Relaxed structures from a DFT study of NbN (Fm-3m); in shear on (111) along [-1-12]

They can include metastable forms, forms that only their symmetry keeps from distorting, and reference structures, such as a clean host or a free molecule. Many lattices were held, and may come from another functional.

The crystal (NbN), relaxed in r2SCAN with its shear strain held at 1.4% and its other strains free:
{"group": "C2/m", "cell": {"a": 5.374, "b": 3.135, "c": 3.094, "beta": 124.57}, "sites": [["N", "2d", 0, 0.5, 0.5], ["Nb", "2a", 0, 0, 0]]}

The crystal (NbN), relaxed in r2SCAN with its shear strain held at 3.5% and its other strains free:
{"group": "C2/m", "cell": {"a": 5.334, "b": 3.152, "c": 3.061, "beta": 123.49}, "sites": [["N", "2d", 0, 0.5, 0.5], ["Nb", "2a", 0, 0, 0]]}

The crystal (NbN), relaxed in r2SCAN with its shear strain held at 7% and its other strains free:
{"group": "C2/m", "cell": {"a": 5.282, "b": 3.172, "c": 3.015, "beta": 121.66}, "sites": [["N", "2d", 0, 0.5, 0.5], ["Nb", "2a", 0, 0, 0]]}

The crystal (NbN), relaxed in r2SCAN with its shear strain held at 10.5% and its other strains free:
{"group": "C2/m", "cell": {"a": 5.233, "b": 3.182, "c": 2.982, "beta": 119.69}, "sites": [["N", "2d", 0, 0.5, 0.5], ["Nb", "2a", 0, 0, 0]]}

The crystal (NbN), relaxed in r2SCAN with its shear strain held at 14% and its other strains free:
{"group": "C2/m", "cell": {"a": 5.178, "b": 3.171, "c": 2.971, "beta": 117.44}, "sites": [["N", "2d", 0, 0.5, 0.5], ["Nb", "2a", 0, 0, 0]]}

The crystal (NbN), relaxed in r2SCAN with its shear strain held at 17.5% and its other strains free:
{"group": "C2/m", "cell": {"a": 5.118, "b": 3.143, "c": 2.985, "beta": 114.98}, "sites": [["N", "2d", 0, 0.5, 0.5], ["Nb", "2a", 0, 0, 0]]}

The crystal (NbN), relaxed in r2SCAN with its shear strain held at 21% and its other strains free:
{"group": "C2/m", "cell": {"a": 5.045, "b": 3.121, "c": 3.002, "beta": 112.46}, "sites": [["N", "2d", 0, 0.5, 0.5], ["Nb", "2a", 0, 0, 0]]}

The crystal (NbN), relaxed in r2SCAN with its shear strain held at 24.5% and its other strains free:
{"group": "C2/m", "cell": {"a": 5.007, "b": 3.116, "c": 3.0, "beta": 110.39}, "sites": [["N", "2d", 0, 0.5, 0.5], ["Nb", "2a", 0, 0, 0]]}

The crystal (NbN), relaxed in r2SCAN with its shear strain held at 28% and its other strains free:
{"group": "C2/m", "cell": {"a": 4.991, "b": 3.109, "c": 2.999, "beta": 108.48}, "sites": [["N", "2d", 0, 0.5, 0.5], ["Nb", "2a", 0, 0, 0]]}

The crystal (NbN), relaxed in r2SCAN with its shear strain held at 31.5% and its other strains free:
{"group": "C2/m", "cell": {"a": 5.015, "b": 3.097, "c": 2.998, "beta": 106.85}, "sites": [["N", "2d", 0, 0.5, 0.5], ["Nb", "2a", 0, 0, 0]]}

The crystal (NbN), relaxed in r2SCAN with its shear strain held at 35% and its other strains free:
{"group": "C2/m", "cell": {"a": 5.077, "b": 3.078, "c": 2.998, "beta": 105.5}, "sites": [["N", "2d", 0, 0.5, 0.5], ["Nb", "2a", 0, 0, 0]]}

The crystal (NbN), relaxed in r2SCAN with its shear strain held at 33.25% and its other strains free:
{"group": "C2/m", "cell": {"a": 5.042, "b": 3.089, "c": 2.997, "beta": 106.15}, "sites": [["N", "2d", 0, 0.5, 0.5], ["Nb", "2a", 0, 0, 0]]}

The crystal (NbN), relaxed in r2SCAN with its shear strain held at 29.94% and its other strains free:
{"group": "C2/m", "cell": {"a": 5.003, "b": 3.102, "c": 2.999, "beta": 107.56}, "sites": [["N", "2d", 0, 0.5, 0.5], ["Nb", "2a", 0, 0, 0]]}

The crystal (NbN), relaxed in PBEsol with its shear strain held at 1.4% and its other strains free:
{"group": "C2/m", "cell": {"a": 5.337, "b": 3.113, "c": 3.072, "beta": 124.57}, "sites": [["N", "2d", 0, 0.5, 0.5], ["Nb", "2a", 0, 0, 0]]}

The crystal (NbN), relaxed in PBEsol with its shear strain held at 3.5% and its other strains free:
{"group": "C2/m", "cell": {"a": 5.296, "b": 3.131, "c": 3.04, "beta": 123.48}, "sites": [["N", "2d", 0, 0.5, 0.5], ["Nb", "2a", 0, 0, 0]]}

The crystal (NbN), relaxed in PBEsol with its shear strain held at 7% and its other strains free:
{"group": "C2/m", "cell": {"a": 5.243, "b": 3.152, "c": 2.993, "beta": 121.66}, "sites": [["N", "2d", 0, 0.5, 0.5], ["Nb", "2a", 0, 0, 0]]}

The crystal (NbN), relaxed in PBEsol with its shear strain held at 10.5% and its other strains free:
{"group": "C2/m", "cell": {"a": 5.191, "b": 3.164, "c": 2.958, "beta": 119.68}, "sites": [["N", "2d", 0, 0.5, 0.5], ["Nb", "2a", 0, 0, 0]]}

The crystal (NbN), relaxed in PBEsol with its shear strain held at 14% and its other strains free:
{"group": "C2/m", "cell": {"a": 5.136, "b": 3.165, "c": 2.939, "beta": 117.52}, "sites": [["N", "2d", 0, 0.5, 0.5], ["Nb", "2a", 0, 0, 0]]}

The crystal (NbN), relaxed in PBEsol with its shear strain held at 17.5% and its other strains free:
{"group": "C2/m", "cell": {"a": 5.078, "b": 3.145, "c": 2.943, "beta": 115.13}, "sites": [["N", "2d", 0, 0.5, 0.5], ["Nb", "2a", 0, 0, 0]]}

The crystal (NbN), relaxed in PBEsol with its shear strain held at 21% and its other strains free:
{"group": "C2/m", "cell": {"a": 5.014, "b": 3.125, "c": 2.958, "beta": 112.68}, "sites": [["N", "2d", 0, 0.5, 0.5], ["Nb", "2a", 0, 0, 0]]}

The crystal (NbN), relaxed in PBEsol with its shear strain held at 24.5% and its other strains free:
{"group": "C2/m", "cell": {"a": 4.957, "b": 3.117, "c": 2.963, "beta": 110.4}, "sites": [["N", "2d", 0, 0.5, 0.5], ["Nb", "2a", 0, 0, 0]]}

The crystal (NbN), relaxed in PBEsol with its shear strain held at 28% and its other strains free:
{"group": "C2/m", "cell": {"a": 4.934, "b": 3.111, "c": 2.963, "beta": 108.42}, "sites": [["N", "2d", 0, 0.5, 0.5], ["Nb", "2a", 0, 0, 0]]}

The crystal (NbN), relaxed in PBEsol with its shear strain held at 31.5% and its other strains free:
{"group": "C2/m", "cell": {"a": 4.944, "b": 3.101, "c": 2.963, "beta": 106.7}, "sites": [["N", "2b", 0, 0.5, 0], ["Nb", "2c", 0, 0, 0.5]]}

The crystal (NbN), relaxed in PBEsol with its shear strain held at 35% and its other strains free:
{"group": "C2/m", "cell": {"a": 5.016, "b": 3.08, "c": 2.963, "beta": 105.4}, "sites": [["N", "2b", 0, 0.5, 0], ["Nb", "2c", 0, 0, 0.5]]}

The crystal (NbN), relaxed in PBEsol with its shear strain held at 33.25% and its other strains free:
{"group": "C2/m", "cell": {"a": 4.963, "b": 3.094, "c": 2.962, "beta": 105.94}, "sites": [["N", "2b", 0, 0.5, 0], ["Nb", "2c", 0, 0, 0.5]]}

The crystal (NbN), relaxed in PBEsol with its shear strain held at 30.15% and its other strains free:
{"group": "C2/m", "cell": {"a": 4.936, "b": 3.106, "c": 2.963, "beta": 107.33}, "sites": [["N", "2b", 0, 0.5, 0], ["Nb", "2c", 0, 0, 0.5]]}

The crystal (NbN), relaxed in RPBE with its shear strain held at 1.4% and its other strains free:
{"group": "C2/m", "cell": {"a": 5.413, "b": 3.156, "c": 3.116, "beta": 124.58}, "sites": [["N", "2d", 0, 0.5, 0.5], ["Nb", "2a", 0, 0, 0]]}

The crystal (NbN), relaxed in RPBE with its shear strain held at 3.5% and its other strains free:
{"group": "C2/m", "cell": {"a": 5.375, "b": 3.173, "c": 3.083, "beta": 123.51}, "sites": [["N", "2d", 0, 0.5, 0.5], ["Nb", "2a", 0, 0, 0]]}

The crystal (NbN), relaxed in RPBE with its shear strain held at 7% and its other strains free:
{"group": "C2/m", "cell": {"a": 5.326, "b": 3.191, "c": 3.037, "beta": 121.69}, "sites": [["N", "2d", 0, 0.5, 0.5], ["Nb", "2a", 0, 0, 0]]}

The crystal (NbN), relaxed in RPBE with its shear strain held at 10.5% and its other strains free:
{"group": "C2/m", "cell": {"a": 5.283, "b": 3.198, "c": 3.005, "beta": 119.76}, "sites": [["N", "2d", 0, 0.5, 0.5], ["Nb", "2a", 0, 0, 0]]}

The crystal (NbN), relaxed in RPBE with its shear strain held at 14% and its other strains free:
{"group": "C2/m", "cell": {"a": 5.237, "b": 3.192, "c": 2.989, "beta": 117.64}, "sites": [["N", "2d", 0, 0.5, 0.5], ["Nb", "2a", 0, 0, 0]]}

The crystal (NbN), relaxed in RPBE with its shear strain held at 17.5% and its other strains free:
{"group": "C2/m", "cell": {"a": 5.188, "b": 3.167, "c": 2.996, "beta": 115.3}, "sites": [["N", "2d", 0, 0.5, 0.5], ["Nb", "2a", 0, 0, 0]]}

The crystal (NbN), relaxed in RPBE with its shear strain held at 21% and its other strains free:
{"group": "C2/m", "cell": {"a": 5.149, "b": 3.149, "c": 3.004, "beta": 113.08}, "sites": [["N", "2d", 0, 0.5, 0.5], ["Nb", "2a", 0, 0, 0]]}

The crystal (NbN), relaxed in RPBE with its shear strain held at 24.5% and its other strains free:
{"group": "C2/m", "cell": {"a": 5.122, "b": 3.138, "c": 3.005, "beta": 111.04}, "sites": [["N", "2d", 0, 0.5, 0.5], ["Nb", "2a", 0, 0, 0]]}

The crystal (NbN), relaxed in RPBE with its shear strain held at 31.5% and its other strains free:
{"group": "C2/m", "cell": {"a": 5.173, "b": 3.107, "c": 3.007, "beta": 107.74}, "sites": [["N", "2d", 0, 0.5, 0.5], ["Nb", "2a", 0, 0, 0]]}

The crystal (NbN), relaxed in RPBE with its shear strain held at 28% and its other strains free:
{"group": "C2/m", "cell": {"a": 5.135, "b": 3.122, "c": 3.008, "beta": 109.29}, "sites": [["N", "2d", 0, 0.5, 0.5], ["Nb", "2a", 0, 0, 0]]}
